Calculated properties

According to HSE, tin incorporated on the silicon sublattice paired with the copper interstitial in low quartz (silica) (charge +2, spin 1/2, about C1 symmetry, nucleus: Cu with 4 O at 1.87 to 2.22 Å, part of the defect and with the most spin) (remark: not checked against measurements) has a quadrupole coupling eQVzz/h of ⁶³Cu of -79.0 MHz and a field-gradient asymmetry η of 0.80.